First-principles data

compound  symmetry  theory  remark  ΔHf [eV atom⁻¹]
Ta2CrC3  Immm  DFT (PBE)  -  -0.37
copper gallium oxide (CuGaO2)  P3m1  r2SCAN+D4  doubtful: it includes the strain energy of another functional's geometry  -1.21
CaYSbS  P4/mmm  r2SCAN meta-GGA  -  -1.81
Gd4Sc5Ag5Ge8  Immm  PBE+U  -  -0.57
Bi2STe2  Cm  r2SCAN+D3(BJ)  -  -0.24
WAsF  P-6m2  LAK  doubtful: it includes the strain energy of another functional's geometry  -0.40
Li2InAlTe4  I-4  DFT (PBEsol)  -  -0.62
Lu2IrCoC2  Pmmm  DFT (PBE)  doubtful: it includes the strain energy of another functional's geometry  -0.41